DFT results

| Crystal | System | Method | Remark | Result |
|---|---|---|---|---|
| a-In–Ga–Zn–O with cation ratio In:Ga:Zn = 1:1:2 | Zn atom (bonded to 3 O; 2.95 Å from the defect) at interstitial H (charge +1; as a hydroxyl; nearest metals Zn at 2.4 Å, Zn at 2.6 Å, Zn at 2.9 Å, In at 2.9 Å and In at 3.4 Å) | LAK on r²SCAN geometries | such values missed their lab check; a learned potential made the glass | zinc-67 quadrupolar coupling C_Q 52.5 MHz |
| amorphous In-Ga-Zn oxide (In:Ga:Zn = 1:2:1) | Zn atom (bonded to 4 O; to 5 O without the defect; 2.24 Å from the defect) at an O vacancy (charge +2; the missing O was bonded to 2 Ga and 1 Zn; nearest metals Zn at 2.2 Å, Ga at 2.3 Å, Ga at 2.3 Å, Ga at 3.0 Å and Ga at 3.2 Å) | LAK on r²SCAN geometries | such values missed their lab check; a learned potential made the glass | zinc-67 quadrupolar coupling C_Q 28.7 MHz |
| a-InGaZnO₄ (low density, 4.75 g/cc) | Zn atom (bonded to 4 O; 2.74 Å from the defect) at interstitial H (charge +1; as a hydroxyl; nearest metals Zn at 2.4 Å, Ga at 2.5 Å, Zn at 2.7 Å, Zn at 3.3 Å and Zn at 3.3 Å) | HSE06 on r²SCAN geometries | such values missed their lab check; a learned potential made the glass; includes a lasting rearrangement of the glass | zinc-67 quadrupolar coupling C_Q 25.6 MHz |
| a-In–Ga–Zn–O with cation ratio In:Ga:Zn = 1:1:4 | Zn atom (with a share of the trapped electrons; neighbours O at 1.96, 1.99 and 2.04 Å; nearest metal Zn at 2.48 Å; 2.11 Å from the defect) at an O vacancy holding one H (charge -1; as H on metal; the missing O was bonded to 1 In, 1 Ga and 2 Zn; nearest metals Zn at 1.6 Å, In at 1.6 Å, Zn at 2.1 Å, Zn at 2.4 Å and Ga at 2.9 Å) | HSE06 on r²SCAN geometries | such values missed their lab check; a learned potential made the glass; it may ionize in a larger cell; metals trap two of the electrons, and in HSE06 such forms are almost never as stable as charge +1 | zinc-67 quadrupolar coupling C_Q 27.6 MHz; EFG asymmetry parameter η 0.16 |
| amorphous InZnO_x (In/Zn = 1/3) | Zn atom (bonded to 5 O at 1.98 to 2.46 Å), no defects, quench #1 | HSE06 on r²SCAN geometries | such values missed their lab check; a learned potential made the glass | zinc-67 quadrupolar coupling C_Q 10.2 MHz |
| a-In–Ga–Zn–O with cation ratio In:Ga:Zn = 3:1:1 | Zn atom (bonded to 5 O; to 4 O without the defect; 2.73 Å from the defect) at interstitial H (charge +1; as a hydroxyl; nearest metals Zn at 2.5 Å, In at 2.7 Å, Zn at 2.7 Å, In at 2.8 Å and Zn at 2.8 Å) | LAK on r²SCAN geometries | such values missed their lab check; a learned potential made the glass | zinc-67 quadrupolar coupling C_Q 7.4 MHz |
| a-In–Ga–Zn–O with cation ratio In:Ga:Zn = 4:2:3 | Zn atom (bonded to 4 O at 1.94 to 2.14 Å), no defects, quench #4 | r²SCAN with semicore states | such values missed their lab check; a learned potential made the glass | zinc-67 quadrupolar coupling C_Q 25.7 MHz |
| a-In–Ga–Zn–O with cation ratio In:Ga:Zn = 5:1:6 | Zn atom (bonded to 4 O; 3.07 Å from the defect) at an O vacancy holding one H (charge -1; as H on metal; the missing O was bonded to 2 In and 2 Zn; nearest metals Zn at 1.9 Å, In at 2.1 Å, In at 2.1 Å, Zn at 2.5 Å and In at 3.2 Å) | r²SCAN | such values missed their lab check; a learned potential made the glass; it may ionize in a larger cell; metals trap two of the electrons, and in HSE06 such forms are almost never as stable as charge +1 | zinc-67 quadrupolar coupling C_Q 9.5 MHz; EFG asymmetry parameter η 0.80 |
| a-In–Ga–Zn–O with cation ratio In:Ga:Zn = 2:1:1 | Zn atom (bonded to 3 O; 2.55 Å from the defect) at interstitial H (charge -1; as a hydroxyl; nearest metals Ga at 2.4 Å, Zn at 2.5 Å, In at 2.6 Å, Zn at 2.7 Å and Ga at 3.1 Å) | LAK on r²SCAN geometries | such values missed their lab check; a learned potential made the glass; metals trap two of the electrons, and in HSE06 such forms are almost never as stable as charge +1; includes a lasting rearrangement of the glass | zinc-67 quadrupolar coupling C_Q 33.7 MHz |
| a-In–Ga–Zn–O with cation ratio In:Ga:Zn = 1:3:6 | Zn atom (bonded to 4 O; 3.60 Å from the defect) at interstitial H (charge -1; as H on metal; nearest metals Zn at 1.6 Å, Ga at 2.4 Å, Zn at 2.8 Å, Zn at 2.9 Å and Zn at 3.0 Å) | LAK on r²SCAN geometries | such values missed their lab check; a learned potential made the glass; usually not the lowest form at this charge | zinc-67 quadrupolar coupling C_Q 21.3 MHz |
| a-In–Ga–Zn–O with cation ratio In:Ga:Zn = 1:3:2 | Zn atom (bonded to 4 O at 1.94 to 2.04 Å), no defects, quench #2 | HSE06 on r²SCAN geometries | such values missed their lab check; a learned potential made the glass | zinc-67 quadrupolar coupling C_Q 16.1 MHz |
| amorphous InZnO_x (In/Zn = 1/5) | Zn atom (bonded to 4 O; 3.45 Å from the defect) at interstitial H (charge +1; as a hydroxyl; nearest metals Zn at 2.5 Å, Zn at 2.5 Å, Zn at 2.6 Å, Zn at 2.7 Å and Zn at 2.8 Å) | LAK on r²SCAN geometries | such values missed their lab check; a learned potential made the glass; includes a lasting rearrangement of the glass | zinc-67 quadrupolar coupling C_Q -13.6 MHz |